monoclinic Ni₄UC₂ [#14] by r2SCAN → crystallographic density D_x 11.15 g/cc, ΔE vs. competing phases 197 meV per atom, cohesive energy (E_coh) 5.59 eV atom⁻¹, DOS(E_F) 0.67 per eV per atom
monoclinic Pd₂CaSrGe₂ [#4] by r2SCAN → cell volume per atom 23.4 Å3/atom
hexagonal GaInO₃ by HSE06 → calculated smallest direct gap 3.54 eV, crystallographic density D_x 6.73 g/cc, ΔE vs. competing phases 0 meV per atom [observed: GaInO3 (β-Ga2O3 type, C2/m): band gap = 3.3 eV (approximate)]
triclinic Rb₃As₇ [#1] by r²SCAN+rVV10 → net spin moment 0.00 μB per atom
cubic InHf₃H [#221] by PBE → crystallographic density D_x 12.29 g/cc, ΔE vs. competing phases 15 meV per atom, cohesive energy (E_coh) 5.00 eV atom⁻¹, DOS(E_F) 0.66 per eV per atom
rhombohedral RuNiBiBaO₆ [#146] by r2SCAN → crystallographic density D_x 7.78 g/cc, ΔE vs. competing phases 32 meV per atom, cohesive energy (E_coh) 4.85 eV atom⁻¹
RhPtBi3Te [P21] by r2SCAN → crystallographic density D_x 11.79 g/cc, ΔE vs. competing phases 35 meV per atom, cohesive energy (E_coh) 3.69 eV atom⁻¹, DOS(E_F) 0.205 per eV per atom
monoclinic PbAgI₃ [#12] by r2SCAN → net spin moment 0.00 μB per atom